| Compound | Space group | Case | Theory | Remark | E_f [eV] |
|---|---|---|---|---|---|
| monoclinic Si2CGe | Cm, #8 | neutral C vacancy (VC) (site 1 of 3), 36-atom simulation cell, with respect to the elemental phases | SevenNet-l3i5 (machine-learned potential) | doubtful: it relaxed to a cell whose proportions differ from the given one's by over 8% | 0.3 |
| tetragonal CuPt | P4/mmm, #123 | neutral Cu vacancy (VCu) (next to 12 Cu), 24-atom supercell, Pt-rich conditions | PET-MAD-S 1.6 (machine-learned potential) | - | 1.0 |
| monoclinic Co2NiSi6 | C2/m, #12 | neutral Ni vacancy (VNi), 36-atom simulation cell, with respect to the elemental phases | MACE-MPA-0 (machine-learned potential) | - | 2.4 |
| Hf3Ge2 | P4/mbm | neutral Ge vacancy, 40-atom cell, Ge-rich | r²SCAN | - | 3.4 |
| SbTe2I | Pmma | neutral Sb vacancy, 32-atom cell, from the pure elements | r²SCAN+D3(BJ) | doubtful: it includes the strain energy of another functional's geometry | 0.9 |
| rhombohedral Pb2SSe | R-3m, #166 | neutral Pb-on-Se antisite defect (PbSe), 28-atom simulation cell, with respect to the elemental phases | PET-OMat-S (machine-learned potential) | - | 2.9 |
| rhombohedral NaLiTa2O6 | R3, #146 | neutral Li-on-Na antisite defect (LiNa), 40-atom simulation cell, with respect to the elemental phases | PET-OMat-S (machine-learned potential) | - | -0.2 |
| Sc5Al2N7 | C2/m | neutral Al-on-Sc antisite (site 3 of 3), 42-atom cell, from the pure elements | MACE-MPA-0 (machine-learned potential) | - | 1.9 |